benzene adsorbed on bare anatase TiO2(101), molecularly adsorbed at 0.86 per nm² by ωB97M-V//r²SCAN+rVV10 -> adsorption energy (negative if bound) -0.65 eV